When an O atom (bonded to 2 In and 1 Ga; 3.19 Å from the defect) at interstitial H (charge -1; as a hydroxyl; nearest metals Ga at 2.4 Å, In at 2.5 Å, In at 2.6 Å, In at 2.6 Å and In at 2.9 Å) in amorphous In-Ga mixed oxide with a molar In-to-Ga ratio of 2:1 is calculated with LAK on r2SCAN geometries (remark: such values missed their lab check; a learned potential made the glass; it may ionize in a larger cell; metals trap two of the electrons, and in HSE06 such forms are almost never as stable as charge +1), the quadrupole coupling C_Q of ¹⁷O is 4.47 MHz. When substitutional Hf on the Y site complexed with an Y vacancy defect in C-type yttrium(III) oxide (charge -1, spin 1/2, on the Y site with 6 O at a mean 2.28 Å and the Y site with 6 O at a mean 2.28 Å, about C1 symmetry, nucleus: Y with 6 O at 2.11 to 2.40 Å, 2.4 Å from the atom with the most spin) is calculated with DD-PBE0 on HSE06 geometries (remark: this charge is never the stable one), the net spin on the atom (in its Voronoi cell) is -0.005 electrons. When atomic Ir adsorbed on Al/Ir-terminated IrAl(110) precovered with 5.9 AlCl per nm² (simulation cell of 1.02 nm² in the surface plane) is calculated with r2SCAN+rVV10//rev-vdW-DF2 (remark: the same calculation in rev-vdW-DF2 missed its lab check on clean surfaces; an adsorbed state may be short-lived), the formation energy (against Ir(s)) is -0.54 eV and the change in adsorption energy from the clean surface (positive if weaker) is -2.36 eV. When AlH(CH3)2 adsorbed on Al/Ni-terminated NiAl(110) precovered with 2.4 dmap per nm² (1.64 nm² cell, dmap: 1-dimethylamino-2-propoxide) is calculated with r2SCAN+rVV10//rev-vdW-DF2 (remark: the same calculation in rev-vdW-DF2 missed its lab check on clean surfaces; the layer rearranges into a higher form than its reference, and a lower one may exist; an adsorbed state may be short-lived; the layer has a lower arrangement that the search missed), the adsorption energy (negative if bound) is -2.04 eV. We ran rev-vdW-DF2//r2SCAN+rVV10 on the reaction Sc* + THF(g) → Sc(THF)* at a top Sc atom (originally bonded to 5 F) on ScF₃(100) at its fivefold site (lateral cell area of 1.62 nm²) (remark: not checked against measurements; includes a rearrangement of the surface) and found that its reaction energy of the ligand's uptake is -1.62 eV. When the reaction Sc(Me-amd)Cp2* → Sc(CH3NC(CH3)NCH2)Cp2* + H* on Al/Sc-terminated Al3Sc(111) precovered with 6.9 H per nm² (2.03 nm² cell, Me-amd: N,N'-dimethylacetamidinate) is calculated with harmonic transition-state theory on RPBE//rev-vdW-DF2 (remark: the search may have missed a lower arrangement of the layer; may be too fast, as any rise to the separated fragments isn't counted; the reactant is unbound in this method, so this means little), the log10 of the forward rate constant in s⁻¹ (200 °C) is -2.0, the log10 of the forward rate constant in s⁻¹ (300 °C) is 0.4 and the log10 of the forward rate constant in s⁻¹ (400 °C) is 2.1. We ran r²SCAN on a V_O–2F complex near the a-Al₂O₃/β-Ga₂O₃(2̄01) interface (0.7 angstroms inside the Al₂O₃ (amorphous) from interface 2) (remark: one site in one model; includes a wider rearrangement of the stack; not checked against measurements) and found that its binding energy (positive if bound) relative to 2 separate atoms of interstitial F 4.5 Å into the β-Ga2O3 (Fermi level at the CBM of β-Ga2O3) is 6.63 eV. When a Ga atom (neighbours O at 1.90, 1.91, 1.94 and 2.12 Å; H at 1.58 Å; nearest metal Zn at 2.90 Å; 1.58 Å from the defect) at an O vacancy with one H 3.5 Å away (charge -1; as H on metal; the missing O was bonded to 1 In and 2 Ga; the metals nearest to the vacant site are In at 1.5 Å, Ga at 1.7 Å, In at 2.6 Å, Ga at 2.9 Å and Ga at 3.2 Å) in amorphous phase of In-Ga-Zn-O with 1:2:1 cation stoichiometry is calculated with HSE06 on r2SCAN geometries (remark: such values missed their lab check; a learned potential made the glass; metals trap two of the electrons, and in HSE06 such forms are almost never as stable as charge +1), the quadrupole coupling C_Q of ⁷¹Ga is -17.8 MHz and the field-gradient asymmetry η is 0.38. When substitutional Ag on the Li site in ferroelectric lithium tantalate (R3c) is calculated with r²SCAN, the distance from the Ag atom to its nearest neighbour, O (charge +1) is 2.12 Å, the displacement of the Ag atom from the lattice site (charge +1) is 0.04 Å, the distance from the Ag atom to its nearest neighbour, O (charge 0) is 2.19 Å and the displacement of the Ag atom from the lattice site (charge 0) is 0.47 Å. We ran HSE on substitutional B on the Ga site complexed with substitutional Mn on the Ga site in gallium(III) nitride (GaN) (most stable geometry for each charge state) (remark: not checked against measurements) and found that its change in formation energy at a hydrostatic volume change of -1.5% (charge -1, Fermi level at the valence band top) is -176 meV, its change in formation energy at a hydrostatic volume change of +1.5% (charge -1, Fermi level at the valence band top) is 165 meV, its change in formation energy at -2% biaxial strain in the (001) plane (charge -1, Fermi level at the valence band top) is -428 meV, its change in formation energy at +2% biaxial strain in the (001) plane (charge -1, Fermi level at the valence band top) is 204 meV, its change in formation energy at -1% strain under uniaxial stress along [100] in the most favourable orientation (charge -1, Fermi level at the valence band top) is -119 meV and its change in formation energy at +1% strain under uniaxial stress along [100] in the most favourable orientation (charge -1, Fermi level at the valence band top) is 5 meV. We ran LDA on r2SCAN+rVV10 geometries on a free-standing (001) slab of monoclinic (P21/c) Hf₀.₅Zr₀.₅O₂ with 6 cation layers (Hf/Zr alternating planes, 2×1 cell, bare surfaces, 1 Be_Hf and 1 V_O per 53 Å² cell, dopants in the surface cation layer of the face whose vacuum level was lower before doping) (remark: not checked against measurements) and found that its solution energy (taking up wurtzite BeO and giving off monoclinic HfO2) is 0.450 eV per Be and its change on doping in the vacuum-level step (face with the higher vacuum level before doping minus face with the lower vacuum level before doping) is 0.22 eV. We ran PBEsol on rescaled r2SCAN geometries on one boron atom introduced into the amorphous WSi₂ structure (in one cell, at the most stable site, with nearby atoms Si 1.97, Si 2.04, Si 2.10, W 2.24, W 2.25, W 2.32 Å away, without zero-point energy) (remark: not checked against measurements; a site's energy may be too low, if the glass itself settled; a learned potential made the glass) and found that its solution energy at the most stable site (per atom, from α-rhombohedral B) is -0.09 eV.